DFT results

SevenNet-l3i5 (machine-learned potential) gives Co4CuFeSc2C2 (space group I4/mmm, no. 139) a lowest optical-branch frequency at the BZ center (negative for an imaginary mode) of -117.6 cm^-1.